First-principles data

Calculations on an O atom (neighbours Ga at 1.94 Å (which has 5 O), In at 2.28 Å (6 O), In at 2.33 Å (5 O), Zn at 2.34 Å (5 O), In at 2.43 Å (6 O)) in amorphous InGaZnO4 (defect-free, quenched sample 6, 1 eV broadening, energy scale calibrated to ZnO's measured peak) with LAK with a full core hole on r²SCAN geometries (remark: not checked against measurements; a learned potential made the glass) yield a cross section at the 1st of 3 maxima in the O K-edge NEXAFS spectrum of 0.94 Mb, a peak absorption cross section at the oxygen K edge (2nd peak out of 3) of 0.94 Mb and a photoabsorption cross-section σ at the 3rd of 3 O K-edge peaks of 0.91 Mb.